First-principles data

MgCu5Cd4 (space group P4/m), (310) surface | DFT-r2SCAN | E_vac − EF: 4.36 eV
Cd₂Sb₂O₄IBr (space group #6), (101) surface plane | r²SCAN+rVV10 | specific surface energy: 0.34 J m-2
NiB₄O₇ (space group #40) | r²SCAN+U | MFP above which phonons contribute half of κL at room temperature from the Boltzmann transport equation with r²SCAN+U: 114.4 nm | Γ_4ph/Γ_total of heat-carrying phonons at room temperature (r2SCAN+U, BTE): 3.9 %
Cu3Sn2Sb (space group P63/mmc), (11-23) surface | r²SCAN+rVV10 | specific surface energy: 1.03 J m-2